DFT results

Formula & System & Functional & Remark & Transition-state energy relative to the adsorbed state [eV] & Apparent barrier (transition state vs. separated reactants) [eV] \\
\hline
pristine cubic TaN(100), distorted & reaction Si(nPr)(OMe)3 → C6H15O3Si* + H* (by C-H scission, with the H going to the surface's N; Si(nPr)(OMe)3 = trimethoxy(propyl)silane), 1.54 nm² cell & rev-vdW-DF2//r2SCAN+rVV10 & r2SCAN+rVV10 missed its lab check on barriers; a structure isn't fully relaxed; its electronic state is in doubt; the ideal slab's distortion is peculiar to this cell & 1.62 & -1.20 \\